[DFT (LDA)] ScOBr, neutral Br vacancy in a sheet, 24-atom cell (remark: doubtful): electron affinity = 4.32 eV
[DFT-PBEsol] ilmenite-type magnesium metagermanate, (10-11) surface plane, 4.1 Å film: specific surface energy = 1.20 J m-2
[DFT (LDA)] SrCaZn2Si2 (space group P-3m1), neutral Si interstitial, 24-atom cell: N(E) within ~0.4 eV of EF = 0.361 states/eV per atom
[DFT-HSE06] MgPt2Si2 (space group C2/m): calculated Eg = 0.00 eV